## nonpolar orthorhombic Pbcn Hf₀.₅Zr₀.₅O₂ co-doped with 6.25% Sc on the cation sublattice and 3.12% F on the anion sublattice, fully relaxed Hf₁₅Zr₁₅Sc₂O₆₂F₂ supercell, one special quasi-random structure
HSE06 on r2SCAN+rVV10 geometries results
remark: not checked against measurements
E_HOMO − E_HOMO(polar Pca2_1 phase), anion-aligned: -0.38 eV
CBM relative to the polar Pca21 phase's CBM, anion-aligned: 0.16 eV

## Sn(SiH₃)₃ → Sn(SiH₃)₂ + SiH₃ (gas phase)
r2SCAN-D4//ωB97X-D3(BJ) results
remark: not checked against measurements
0 K bond dissociation energy: 1.98 eV